First-principles data

PBEsol run on Fe3Co4Pd [Pm] finished: volume = 11.4 Å³/atom
PBEsol run on Cu1 Ni3 Pt4 [P4/mmm], at p = 10 GPa finished: volume = 12.5 Å³/atom